Simulation summary

[SevenNet-0 (machine-learned potential)] Hf2Nb2NiPd (P4mm): energy relative to the composition-weighted average of HfNbPd and HfNbNi in their P4/nmm forms = 28.68 meV per atom
[rMS-RPBEl] Hf4Nb4Ni3Pd (I4mm) (remark: doubtful: it includes the strain energy of another functional's geometry): energy relative to the composition-weighted average of HfNbPd and HfNbNi in their P4/nmm forms = 8.750 meV per atom